First-principles data

formula; space group; case; method; result; experiment
TiMnFe intermetallic; Cmcm, orthorhombic; -; r2SCAN; energy of formation -0.13 eV per atom; -
SrMg2Sb2 (strontium magnesium antimonide); P-3m1, trigonal; -; PBE; net moment 0.00 μB per atom; -
CrGeO4; I4_1/a, tetragonal; -; HSE06; energy of formation -1.78 eV per atom; -
Cr3Re intermetallic; Pm-3n, cubic; -; PBE; "density 11.20 g/cm³; cohesive energy 5.00 eV/atom; states at Fermi level 1.15 per eV per atom"; -
Hf5NiSb2 (hafnium nickel antimonide); I4/mcm, tetragonal; -; r2SCAN; energy of formation -0.50 eV per atom; -
KV4O5 (potassium vanadium oxide); P1, triclinic; -; r2SCAN+U; "largest atomic moment 2.21 μB; magnetisation 0.00 T; lead of parallel spins over the best other order -199 meV per magnetic atom"; -
Cr2Ni3B6 (chromium nickel boride); Amm2, orthorhombic; -; r2SCAN; energy of formation -0.28 eV per atom; -
KLiBeF4; P3; -; r2SCAN; "density 2.65 g/cm³; cohesive energy 4.70 eV/atom"; -
La2PoI2; P-3m1, trigonal; -; vdW-DF-cx; volume 38.8 Å³ per atom; -
NiMnS2 (nickel manganese sulfide); Pnnm, orthorhombic; -; r2SCAN; "largest atomic moment 4.09 μB; magnetisation 0.00 T; lead of parallel spins over the best other order -89.7 meV per magnetic atom"; -
Cs2PbF6; P-62m; -; HSEsol; net moment 0.00 μB per atom; -
CaCuO2 (calcium copper oxide); Cmcm, orthorhombic; double counting: following, kelvin: 600; PBEsol+DMFT at 600 K, paramagnetic; "paramagnet's largest lasting local moment along one axis by DMFT 0.8 μB; largest instantaneous local moment along one axis by DMFT 0.93 μB"; -
B20 MnSi; P213; -; r2SCAN; "density 5.83 g/cm³; energy above competing phases -19 meV/atom; cohesive energy 4.28 eV/atom; states at Fermi level 0.25 per eV per atom"; density 5.9 g/cm³ (cubic)
BaNi4BeAs3 (barium nickel beryllium arsenide); Cmcm, orthorhombic; -; r2SCAN; "density 7.23 g/cm³; energy above competing phases 77 meV/atom; cohesive energy 4.19 eV/atom; states at Fermi level 0.58 per eV per atom"; -
MnTaO4 (manganese tantalum oxide); P2/c, monoclinic; -; PBE; calculated least direct gap 0.69 eV; -
alpha-Eu2GeS4; -; -; PBE; "largest atomic moment 6.80 μB; magnetisation 0.93 T; lead of parallel spins over the best other order 3 meV per magnetic atom"; -